{"compound": "Rh₃Cu", "space_group": "I4/mmm", "system": "neutral rhodium vacancy (V_Rh) (site 1 of 2), 32-atom cell", "method": "PBEsol", "N(E) within ~0.4 eV of E_F [states/eV per atom]": 1.304}